Simulation summary

calcium cadmium silicide CaCdSi in P6_3/mmc, #194, (0001)-oriented surface by r2SCAN meta-GGA → work function φ 1.71 eV
aluminum tantalum nitride AlTaN2 in P6_3/mmc, #194, (10-10)-oriented surface by r2SCAN meta-GGA → work function φ 3.67 eV
rubidium cobalt sulfide RbCoS2 in C2/c, #15, (010)-oriented surface by r2SCAN+rVV10 → work function φ 3.97 eV
BaAuBi intermetallic in F-43m, #216, (100)-oriented surface by r2SCAN meta-GGA → work function φ 3.25 eV